SiH3* on Mo3Si(110) (Si-terminated) with 5.9 O per nm² pre-adsorbed, A = 1.35 nm² / rev-vdW-DF2 / shortest Si-Mo distance (adsorbate Si, surface Mo): 2.47 Å / shortest bond from adsorbate Si to surface Si: 2.50 Å / shortest H-Mo distance (adsorbate H, surface Mo): 1.79 Å / d_max(Si-H) within the adsorbate: 1.85 Å